First-principles data

Calculations on the ligand transfer F* + Al(C2H5)3 → C2H5* + AlF(C2H5)2, which hands C2H5 to a top Al atom (originally bonded to 2 O and 2 F) on fluorinated α-Al2O3(0001), with 10.2 F per nm² (1.37 nm² cell) with HSE06-D3(BJ)//r²SCAN+rVV10 (remark: r2SCAN+rVV10 missed its lab check on barriers; a higher saddle may lie on the way; a more strongly bound state lies off this path; the starting site has a lower form) yield an overall barrier (largest rise from any state to a later one, desorption included) of 1.17 eV.

Calculations on inward hopping of H at the Pd (111) facet (the most weakly bound atom of an adsorbed layer of 15.1 H atoms/nm² (9 per cell), with the others left on the surface, from its most stable site on the surface to that up to 2.15 Å deep) with BEEF-vdW on rescaled rev-vdW-DF2 geometries (remark: not checked against measurements) yield an overall barrier (without zero-point energy) of 0.38 eV.

Calculations on the etch step (*O)3SiF + HF(g) + HF(g) → (*O)2SiF2 + *OH + HF(g) (HF breaking the Si-O back bond, with a second HF as the proton's relay; once the site has reacted with 1 HF) on adsorbate-free α-quartz SiO2(0001) terminated by siloxane bridges (1.44 nm² cell) with RPBE//r²SCAN+rVV10 (remark: r2SCAN+rVV10 missed its lab check on barriers; a better way to the gas may need less) yield an overall barrier (largest rise from any state to a later one, desorption included) of 0.96 eV.

With RPBE on rescaled rev-vdW-DF2 geometries, we obtain for H out-diffusion at the Si-terminated hexagonal MoSi2(10-11) surface (1.4 H atoms/nm², from its most stable site up to 2.15 Å deep to that on the surface) (remark: not checked against measurements) an overall barrier (without zero-point energy) of 0.00 eV.